Computed values

compound  symmetry  functional  mean free path of electrons at 300 K [nm]
TiVRe₂  Fm3̄m  phonons alone in PBEsol, at 300 K  13.2
Ti₃GeN  Cmcm  phonons alone in PBEsol, at 300 K  6.8
Zr₄BeB₇  P6̄m2  phonons alone in PBEsol, at 300 K  18.4
Ta₉IrSb₂  P3̄  phonons alone in PBEsol, at 300 K  1.1
Pd₅InAs  P4/mmm  phonons alone in PBEsol, at 300 K  31.9
PdPtSi  P6̄2m  phonons alone in PBEsol, at 300 K  12.4
LiCa₂C₁₂As  P3̄m1  phonons alone in PBEsol, at 300 K  26.6
NbSiB  Cmcm  phonons alone in PBEsol, at 300 K  27.5